DFT results

The (110) surface plane of cubic BaPdGe (barium palladium germanide) [P2$_1$3] (14.3 Å thick film) was studied in HISS (remark: doubtful: it includes the strain energy of another functional's geometry), where its surface energy σ equals 0.8 J/m^2.
The (101) surface of AgF2 [I4/mcm] (6.1 Å film) was studied in DFT-PBEsol, where its surface energy σ equals 0.2 J/m^2.
Within DFT-HSE06, the (100) tetragonal Ir-Rh-In compound Ir$_3$RhIn$_4$ surface [I4/mmm] (4.6 Å thick film) (remark: doubtful: it includes the strain energy of another functional's geometry) is found to have a surface energy σ of 1.4 J/m^2.
Within PET-OMat-S (machine-learned potential), the (100) surface plane of monoclinic TaMo$_2$Si$_6$ (tantalum molybdenum silicide) [C2/m] (5.9 Å thick film) is found to have a surface energy σ of 2.3 J/m^2.
The (10-10) surface of ZrTiSn [P-62m] (12.9 Å film) was studied in DFT-r2SCAN, where its surface energy σ equals 2.0 J/m^2.
Within DFT-r2SCAN, the (11-20) rhombohedral Y-Ni-Cu-Ga compound YNi$_2$CuGa$_4$ surface [R-3m] (4.1 Å thick film) is found to have a surface energy σ of 1.3 J/m^2.
The (110) surface of YScIrZn [F-43m] (9.5 Å film) was studied in DFT-PBEsol, where its surface energy σ equals 1.2 J/m^2.
Within DFT-r2SCAN, the (11-20) surface of AlNbC2 [R-3m] (4.7 Å film) is found to have a surface energy σ of 3.0 J/m^2.
Within DFT-HSE06, the (11-20) surface of ScCu4P2 [R-3m] (5.9 Å film) (remark: doubtful: it includes the strain energy of another functional's geometry) is found to have a surface energy σ of 1.2 J/m^2.
The (100) surface plane of tetragonal GdMn$_2$Si$_2$ (gadolinium manganese silicide) [I4/mmm] (5.8 Å thick film) was studied in PET-OMat-S (machine-learned potential), where its surface energy σ equals 2.3 J/m^2.
Within DFT-HSE06, the (100) surface of Ir8In [I4/mmm] (8.2 Å film) (remark: doubtful: it includes the strain energy of another functional's geometry) is found to have a surface energy σ of 3.0 J/m^2.
Within HISS, the (11-20) rhombohedral ordered Sn$_{0.4}$Ge$_{0.6}$Se$_{0.4}$Te$_{0.6}$ surface [R3m] (8.3 Å thick film) (remark: doubtful: it includes the strain energy of another functional's geometry) is found to have a surface energy σ of 0.2 J/m^2.
The (001) surface plane of tetragonal VNbO$_4$ (vanadium niobium oxide) [I4$_1$/a] (5.1 Å thick film) was studied in DFT-HSE06 (remark: doubtful: it includes the strain energy of another functional's geometry), where its surface energy σ equals 0.5 J/m^2.
Within r2SCAN+D3(BJ), the (001) tetragonal Ti-Nb compound Ti$_3$Nb$_2$ surface [I4/mmm] (7.3 Å thick film) is found to have a surface energy σ of 2.2 J/m^2.
the (010) orthorhombic Hf-Ga compound Hf$_5$Ga surface [Cmmm] (19.6 Å thick film) was studied in DFT-r2SCAN, where its surface energy σ equals 2.1 J/m^2.
The (100) surface plane of tetragonal BaCo$_2$Si$_2$ (barium cobalt silicide) [I4/mmm] (7.8 Å thick film) was studied in DFT-HSE06 (remark: doubtful: it includes the strain energy of another functional's geometry), where its surface energy σ equals 1.5 J/m^2.
The (11-20) surface of InGa3AsSb3 [R3m] (10.8 Å film) was studied in PET-OMat-S (machine-learned potential), where its surface energy σ equals 0.4 J/m^2.
the (001) orthorhombic Mg-Tb-Ni compound MgTbNi surface [Cmcm] (9.8 Å thick film) was studied in SevenNet-0 (machine-learned potential), where its surface energy σ equals 0.9 J/m^2.
the (110) cubic KCsSiH$_6$ surface [F-43m] (11.4 Å thick film) was studied in DFT-HSE06, where its surface energy σ equals 0.1 J/m^2.
the (110) tetragonal Sr-Rh-Au-Ga compound SrRhAuGa$_2$ surface [P4/nmm] (8.7 Å thick film) was studied in PET-MAD-S 1.6 (machine-learned potential), where its surface energy σ equals 1.1 J/m^2.
Within SOGGA, the (311) L12 AgPt$_3$ surface (7.1 Å thick film) (remark: doubtful: it includes the strain energy of another functional's geometry) is found to have a surface energy σ of 2.2 J/m^2.
Within DFT-PBEsol, the (11-20) surface plane of hexagonal Mn$_3$N (manganese nitride) [P-6m2] (5.1 Å thick film) (remark: doubtful) is found to have a surface energy σ of 3.6 J/m^2.
Within MACE-MPA-0 (machine-learned potential), the (100) wurtzite-derived beryllium silicon nitride surface (10.0 Å thick film) is found to have a surface energy σ of 2.5 J/m^2.
Within optPBE-vdW, the (100) surface plane of tetragonal SrMn$_2$C$_2$ (strontium manganese carbide) [I4/mmm] (7.1 Å thick film) (remark: doubtful: it includes the strain energy of another functional's geometry) is found to have a surface energy σ of 1.8 J/m^2.